Computed values

Compound	Space group	Method	Cell volume per atom [Å^3/atom]
Hf4Zr2AlAs2	Amm2	r2SCAN	20
BiBa4Li4Sb3	I4mm, No. 107	HSE06	31
Co2Pt3Ni4	C2/m	r2SCAN	12
PtPdAgB	R3m	r2SCAN	14